Simulation summary

Calculations on SiH2F2* dissociation to SiHF2* + H* at the (110) surface of molybdenum with r²SCAN+rVV10//rev-vdW-DF2 (remark: the same calculation in rev-vdW-DF2 missed its lab check; it probably has a faster way to split) yield an ETS − EIS, with the adsorbed reactant as initial state of 0.02 eV and an ETS relative to the gas-phase reactant of -2.41 eV.
With optB88-vdW//rev-vdW-DF2, we obtain for SiF3N(CH3)2* → SiF2N(CH3)2* + F* on the Mo/Si-terminated (110) surface of tetragonal MoSi2 (remark: the same calculation in rev-vdW-DF2 missed its lab check; DFT didn't follow the whole path) an ETS − EIS, with the adsorbed reactant as initial state of 0.43 eV and an ETS relative to the gas-phase reactant of -0.39 eV.
Calculations on CH3N(C)CH2* dissociation to CH3N(C)CH* + H* at the (111) surface of rhodium with r²SCAN+rVV10//rev-vdW-DF2 (remark: the same calculation in rev-vdW-DF2 missed its lab check; the slab's lower magnetic state isn't used) yield an ETS − EIS, with the adsorbed reactant as initial state of 0.82 eV.
Calculations on the dissociation of adsorbed SiCl3OCH(CH3)2 into adsorbed SiCl2OCH(CH3)2 and adsorbed Cl on the Si-terminated (021) surface of C49-TiSi2 (indexed with a < c < b) with RPBE//rev-vdW-DF2 (remark: the saddle is mainly another motion than the bond's breaking; the reactant is unbound in this method, so this means little) yield an ETS − EIS, with the adsorbed reactant as initial state of 1.12 eV.
Calculations on *AlFI → *AlI + *F on the Al/Co-terminated CoAl(110) facet with r²SCAN+rVV10//rev-vdW-DF2 (remark: the same calculation in rev-vdW-DF2 missed its lab check; a bond is so stretched that an adsorbate may be little more than its pieces; the slab's lower magnetic state isn't used) yield an ETS − EIS, with the adsorbed reactant as initial state of 1.60 eV.
With r²SCAN+rVV10//rev-vdW-DF2, we obtain for CHCC* → CHC* + C* on Ir(211) (remark: the same calculation in rev-vdW-DF2 missed its lab check) an ETS − EIS, with the adsorbed reactant as initial state of 1.05 eV.
Calculations on *AlF3 → *AlF2 + *F on the Al/Rh-terminated RhAl(110) facet with optB88-vdW//rev-vdW-DF2 (remark: the same calculation in rev-vdW-DF2 missed its lab check) yield an ETS − EIS, with the adsorbed reactant as initial state of 0.67 eV and an ETS relative to the gas-phase reactant of -1.43 eV.
Calculations on the bond scission of adsorbed Al(CH3)3I that gives Al(CH3)2I* and CH3* on the Al-terminated (110) surface of Al3Ta with r²SCAN+rVV10//rev-vdW-DF2 (remark: the same calculation in rev-vdW-DF2 missed its lab check; only an estimate, as no saddle converged) yield an ETS − EIS, with the adsorbed reactant as initial state of 0.54 eV.
With rev-vdW-DF2, we obtain for CH3C(CH3)C(CH3)CH3* dissociation to CH3C(CH2)C(CH3)CH3* + H* at the (10-15) surface of ruthenium (remark: this method missed its lab check) an ETS − EIS, with the adsorbed reactant as initial state of 0.19 eV and an ETS relative to the gas-phase reactant of -1.75 eV.
With rev-vdW-DF2, we obtain for the TiSi(210) surface reaction SiH2Cl2* → SiHCl2* + H* (Si-terminated slab, cell edges b < c < a) (remark: this method missed its lab check; it probably has a faster way to split) an ETS − EIS, with the adsorbed reactant as initial state of 0.01 eV and an ETS relative to the gas-phase reactant of -1.50 eV.
With RPBE//rev-vdW-DF2, we obtain for SiClF2(a) → SiF2(a) + Cl(a) on the Si-terminated (110) face of Mo3Si an ETS − EIS, with the adsorbed reactant as initial state of 0.39 eV.
Calculations on SiF2I2(ads) → SiF2I(ads) + I(ads) on Ni-terminated δ-Ni2Si(100) (axes b < a < c) with r²SCAN+rVV10//rev-vdW-DF2 (remark: the same calculation in rev-vdW-DF2 missed its lab check) yield an ETS − EIS, with the adsorbed reactant as initial state of 0.26 eV and an ETS relative to the gas-phase reactant of -1.38 eV.
Calculations on cyclo[C(CH)CCHCHCH]_ads → cyclo[C(C)CCHCHCH]_ads + H_ads at the Al/Sc-terminated Al3Sc(111) surface with r²SCAN+rVV10//rev-vdW-DF2 (remark: the same calculation in rev-vdW-DF2 missed its lab check) yield an ETS − EIS, with the adsorbed reactant as initial state of 1.41 eV.
With rev-vdW-DF2, we obtain for SiCl(CH3)2* → SiClCH3* + CH3* on W(110) (remark: this method missed its lab check; further bonds break past the saddle) an ETS − EIS, with the adsorbed reactant as initial state of 0.53 eV.
With RPBE//rev-vdW-DF2, we obtain for the reaction CH3OH* → CH2OH* + H* on Si-terminated NiSi2(111) an ETS − EIS, with the adsorbed reactant as initial state of 1.70 eV and an ETS relative to the gas-phase reactant of 1.73 eV.
Calculations on the reaction Al(acac)(CH3)2* → Al(CH3)2* + acac* on Al-terminated θ-CuAl2(001) (acac: acetylacetonate) with optB88-vdW//rev-vdW-DF2 (remark: the same calculation in rev-vdW-DF2 missed its lab check) yield an ETS − EIS, with the adsorbed reactant as initial state of 0.96 eV and an ETS relative to the gas-phase reactant of -1.18 eV.
With rev-vdW-DF2, we obtain for *CHNH → *CNH + *H on the Al/Ir-terminated IrAl(110) facet (remark: this method missed its lab check) an ETS − EIS, with the adsorbed reactant as initial state of 1.14 eV.
With r²SCAN+rVV10//rev-vdW-DF2, we obtain for SiBrCl2(a) → SiCl2(a) + Br(a) on the Si-terminated (110) face of Mo5Si3 (remark: the same calculation in rev-vdW-DF2 missed its lab check) an ETS − EIS, with the adsorbed reactant as initial state of 0.21 eV.
With rev-vdW-DF2, we obtain for the reaction SiCH3* → CH3* + Si* on Ru/Si-terminated CsCl-type RuSi(110) (remark: this method missed its lab check) an ETS − EIS, with the adsorbed reactant as initial state of 1.44 eV.
Calculations on c-[CCHCHCHCHCH]* → CHCHCHCHCHC* on Ni(111) with r²SCAN+rVV10//rev-vdW-DF2 (remark: the same calculation in rev-vdW-DF2 missed its lab check) yield an ETS − EIS, with the adsorbed reactant as initial state of 0.73 eV.
With optB88-vdW//rev-vdW-DF2, we obtain for CH2CH(a) → CH2C(a) + H(a) on the Al-terminated (110) face of Al3Ti (remark: the same calculation in rev-vdW-DF2 missed its lab check) an ETS − EIS, with the adsorbed reactant as initial state of 0.44 eV.
Calculations on the reaction Rh(CH3NC(CH2)NCH3)(CO)2* → Rh(CO)2* + CH3NC(CH2)NCH3* on Si-terminated MnP-type RhSi(011) (axes b < a < c) with optB88-vdW//rev-vdW-DF2 (remark: the same calculation in rev-vdW-DF2 missed its lab check) yield an ETS − EIS, with the adsorbed reactant as initial state of 0.27 eV.
With rev-vdW-DF2, we obtain for the reaction CH3OH* → CH2OH* + H* on N/Ti-terminated TiN(100) (remark: this method missed its lab check) an ETS − EIS, with the adsorbed reactant as initial state of 1.54 eV and an ETS relative to the gas-phase reactant of 0.81 eV.
Calculations on the reaction Al(N(CH3)2)2(dmap)* → Al(N(CH3)2)2* + dmap* on Al/Ni-terminated NiAl(110) (dmap: 1-dimethylamino-2-propoxide) with RPBE//rev-vdW-DF2 yield an ETS − EIS, with the adsorbed reactant as initial state of 1.12 eV and an ETS relative to the gas-phase reactant of 0.87 eV.
With r²SCAN+rVV10//rev-vdW-DF2, we obtain for the CH3CHCH2* → CH3CHCH* + H* step on the Si-terminated IrSi(011) slab (axes b < a < c) (remark: the same calculation in rev-vdW-DF2 missed its lab check) an ETS − EIS, with the adsorbed reactant as initial state of 0.82 eV and an ETS relative to the gas-phase reactant of -0.62 eV.
Calculations on the reaction Ta(NH3)Cl3* → TaCl3* + NH3* on N-terminated ε-TaN(10-11) with RPBE//rev-vdW-DF2 yield an ETS − EIS, with the adsorbed reactant as initial state of 0.85 eV.
With r²SCAN+rVV10//rev-vdW-DF2, we obtain for the elementary step WOI2* + * → WI2* + O* on tetragonal WSi2(112) with Si termination (remark: the same calculation in rev-vdW-DF2 missed its lab check; the surface itself rearranges; the saddle has no imaginary mode on a rigid slab; the barrier may be too low, as DFT didn't follow the whole path) an ETS − EIS, with the adsorbed reactant as initial state of 0.60 eV.
With optB88-vdW//rev-vdW-DF2, we obtain for the bond scission of adsorbed Ta(CH3O)4 that gives Ta(CH3O)3* and CH3O* on the Si-terminated (10-12) surface of TaSi2 (remark: the same calculation in rev-vdW-DF2 missed its lab check) an ETS − EIS, with the adsorbed reactant as initial state of 0.73 eV.
With optB88-vdW//rev-vdW-DF2, we obtain for the reaction Pt(CH3)2(cod)* → Pt(CH3)2* + cod* on Si-terminated PtSi(011) (axes b < a < c) (cod: 1,5-cyclooctadiene) (remark: the same calculation in rev-vdW-DF2 missed its lab check; it probably has a faster way to split; DFT didn't follow the whole path; the saddle is mainly another motion than the bond's breaking) an ETS − EIS, with the adsorbed reactant as initial state of 1.02 eV and an ETS relative to the gas-phase reactant of -1.10 eV.
With r²SCAN+rVV10//rev-vdW-DF2, we obtain for the reaction Al(Me-amd)(CH3)2* → Al(Me-amd)(CH3)* + CH3* on Cu(111) (Me-amd: N,N'-dimethylacetamidinate) (remark: the same calculation in rev-vdW-DF2 missed its lab check) an ETS − EIS, with the adsorbed reactant as initial state of 0.39 eV and an ETS relative to the gas-phase reactant of -1.00 eV.